Ga4SeS3 [P-6m2]
functional: PBE+D3(BJ)
ΔE_f: -0.68 eV/atom

CdSiO3 [C2/m]
functional: DFT-PBEsol
ΔE_f: -1.94 eV/atom
expt.: CdSiO3 (monoclinic, P21/c): formation enthalpy -1189 kJ/mol (298 K)

BaPbZrSnO6 [Pmmm]
functional: DFT-PBEsol
ΔE_f: -2.44 eV/atom

WC-type ZrTe
functional: SevenNet-l3i5 (machine-learned potential)
ΔE_f: -0.86 eV/atom